Calculated properties

r2SCAN+D3(BJ) gives HfTiSe2Te2 (Pm) an average Ti-site bond length (6 nearest neighbors) of 2.682 Å.
r2SCAN+D3(BJ) gives W2TiS5Te (Cm) an average Ti-site bond length (6 nearest neighbors) of 2.480 Å.